Computed values

| Compound | Method | Remark | Distance from the N atom to its nearest neighbour, Mo (charge +1) [Å] | Bader charge of the N atom (charge +1) [e] | Net spin moment (charge 0) [μB] | Distance from the N atom to its nearest neighbour, Mo (charge 0) [Å] | Bader charge of the N atom (charge 0) [e] | Net spin moment (charge -1) [μB] |
|---|---|---|---|---|---|---|---|---|
| V_Se–N_Se vacancy–substitution complex, coplanar, in isolated monolayer 2H-MoSe2 | HSE06 | such sites, shapes and spins missed their lab check | 1.95 | -1.17 | 1 | 1.93 | -1.17 | 0.0 |